Calculated properties

| Formula | Symmetry | Case | Theory | Result |
|---|---|---|---|---|
| V3Rh2Pt | P4/mmm | - | SevenNet-0 (machine-learned potential) | volume 13.9 Å³/atom |
| R-Nb2O5 | C2/m | -2% uniaxial strain along [001] | r2SCAN meta-GGA | energy relative to the unstrained cell 4.089 meV/atom; uniaxial stress, positive in tension -4.922 GPa |
| TiRhCu | C2/c | +1.5% biaxial strain in the (010) plane | HSE06 hybrid DFT | density of states within about 0.2 eV of the Fermi level 0.325 states/eV per atom; energy relative to the unstrained cell 6.465 meV/atom; mean in-plane stress, positive in tension 4.890 GPa |
| Hf4PbGe | I422 | - | DFT (PBEsol) | bulk modulus 128 GPa |
| ordered AlSe0.5S0.5 | Pmn2_1 | - | DFT (PBEsol) | volume 24.3 Å³/atom |
| CsRbTeF6 | P3 | -1% biaxial strain in the (0001) plane | DFT (PBEsol) | energy relative to the unstrained cell 0.429 meV/atom; mean in-plane stress, positive in tension -0.360 GPa |
| Be3Zn3Se5Te | P3m1 | - | r²SCAN+rVV10 | theoretical smallest direct gap 1.451 eV |
| YZrBi | P4/nmm | - | r²SCAN+rVV10 | theoretical band gap 0.00 eV |
| AlB2P2As | I-4m2 | +2% biaxial strain in the (001) plane, other dimensions held | GW (G₀W₀@r²SCAN) | theoretical smallest direct gap 1.585 eV |
| BaIn2 | Imma | - | SevenNet-l3i5 (machine-learned potential) | volume 33.8 Å³/atom |
| Hf2ZrSe2Te4 | P3m1 | +1.6% uniaxial strain along [11-20] | r²SCAN+D3(BJ) | density of states within about 0.2 eV of the Fermi level 0.140 states/eV per atom; energy relative to the unstrained cell 1.988 meV/atom; uniaxial stress, positive in tension 1.379 GPa |
| ScIn2AlN4 | Cmmm | - | r2SCAN meta-GGA | volume 11.4 Å³/atom |